Compound  Space group  System  Theory  Remark  Residual resistivity ρ0 [μΩ-cm]  Specific residual resistivity of the defects ρ0/c [μΩ cm per % of sites]
orthorhombic titanium silicide TiSi2  Fddd, orthorhombic  O atoms dispersed at random in the lattice interstices, concentration of 11.9 per 100 host sites, no thermal vibrations, isotropic average  r2SCAN + Kubo-Greenwood on PBEsol geometries  not checked against measurements; the interstitials may not be on their most stable site; another site could change it twofold or more; not fully relaxed  218  18
hexagonal Ru  P63/mmc, hexagonal  N atoms dispersed at random in the lattice interstices, concentration of 12.0 per 100 host sites, no thermal vibrations, isotropic average  PBEsol + Kubo-Greenwood  not checked against measurements  52.6  4.4
NiSi  Pnma  randomly placed Ni vacancies, 3.1 per 100 lattice sites, or 6% of the Ni sites, atoms at rest, averaged over directions  LDA + Kubo-Greenwood on PBEsol geometries  not checked against measurements  30.1  9.6
cubic ruthenium silicide RuSi  Pm-3m, cubic  O atoms dispersed at random in the lattice interstices, concentration of 2.8 per 100 host sites, no thermal vibrations, isotropic average  LDA + Kubo-Greenwood on PBEsol geometries  not checked against measurements  51.3  18